the reaction RhO(cod)* → RhO* + cod* on Rh(211), cod: 1,5-cyclooctadiene | rev-vdW-DF2 (remark: this method puts whole depositions too far uphill) | ΔE_rxn (species adsorbed separately) -0.38 eV
the reaction MoO(OH)Cl2* → MoOCl2* + OH* on Mo(110) | RPBE//rev-vdW-DF2 (remark: this method puts whole depositions too far uphill) | ΔE_rxn (species adsorbed separately) -0.45 eV
dissociation of adsorbed C6H6 into adsorbed cyclo[CCHCHCHCHCH] and adsorbed H on Ru(10-15) | optB88-vdW//rev-vdW-DF2 (remark: not checked against measurements) | ΔE_rxn (species adsorbed separately) -0.13 eV
cyclo[CCH2CCHCHCHCHCH]* → cyclo[CCCH2CCHCHCHCH]* + H* on Si-terminated PtSi(011) (b < a < c) | rev-vdW-DF2 (remark: not checked against measurements) | ΔE_rxn (species adsorbed separately) 0.42 eV
reaction cod* → cyclo[CH2CH2CHCHCH2CHCHCH]* + H* on Cu(111), cod: 1,5-cyclooctadiene | optB88-vdW//rev-vdW-DF2 (remark: not checked against measurements) | ΔE_rxn (species adsorbed separately) 0.55 eV
amorphous SiO2 with 4.1 OH per 100 Å² of surface, reaction [C4H7O2]* + HfCp(NMe2)3 → NMe2* + [C4H7O2]Hf(C5H5)(NMe2)2 (HfCp(NMe2)3 = (cyclopentadienyl)tris(dimethylamido)hafnium) at a full inhibitor layer of butanoic acid (bound by nPrCOOH + OH* → C4H7O2* + H2O; 3.4 per nm²), less one molecule per cell,, supercell area of 1.45 nm² | HSE06-D3(BJ)//r2SCAN+rVV10 (remark: not checked against measurements; one patch of a glass that a learned potential made; the by-product is still bonded; the slab has a lower form) | energy of reaction for forming the intermediate from isolated reactants (by-product not yet released) 0.39 eV
bond-breaking step that turns adsorbed AlCl3F into adsorbed AlCl3 plus fluorine adatom on Al/Ir-terminated IrAl(110) | rev-vdW-DF2 (remark: this method puts whole depositions too far uphill) | ΔE_rxn (species adsorbed separately) 0.30 eV
NH2/NH-terminated amorphous Si3N4 (4.3 NH2/nm², 4.3 NH/nm²), reaction N-H* + SiH2(NEt2)2 → N-SiH2(NEt2)* + HNEt2 (SiH2(NEt2)2 = bis(diethylamino)silane), supercell area of 2.33 nm² | HSE06-D3(BJ)//r2SCAN+rVV10 (remark: not checked against measurements; its edge-sharing tetrahedra may be unusually reactive; one patch of a glass that a learned potential made; the slab has a lower form) | final-state energy with products adsorbed, relative to reactants at infinite separation -1.08 eV | net reaction energy with reactants and products at infinite separation -0.70 eV | product desorption energy 0.39 eV